Calculated properties

VRh [P2/m] by LDA (VWN) => DOS within ~0.2 eV of EF 0.753 states/eV per atom